Simulation summary

Calculations on the NiPd4 (105) surface (No. 139) with r2SCAN yield a r²SCAN ΔE_ads(H) of -0.52 eV, a r²SCAN ΔE_ads(O) of 0.55 eV and an E_ads(H) − E_ads(O) (r2SCAN) of -1.07 eV.
Calculations on the (0001) surface of Ta5N6 (P63/mcm) (slab: large) with r2SCAN yield a r²SCAN ΔE_ads(H) of -1.61 eV, a r²SCAN ΔE_ads(N) of 0.02 eV and an E_ads(H) − E_ads(N) (r2SCAN) of -1.63 eV.
Calculations on the (0001) surface of Pd5Pt3As2Te14 (P-3m1) (slab: large) with r2SCAN yield a r²SCAN ΔE_ads(H) of -0.32 eV, a r²SCAN ΔE_ads(S) of 0.03 eV and an E_ads(H) − E_ads(S) (r2SCAN) of -0.35 eV.
With r2SCAN, we obtain for the Co5Ir (0001) surface (No. 164) (slab: large) a r²SCAN ΔE_ads(H) of -0.32 eV, a r²SCAN ΔE_ads(S) of -1.20 eV and an E_ads(H) − E_ads(S) (r2SCAN) of 0.88 eV.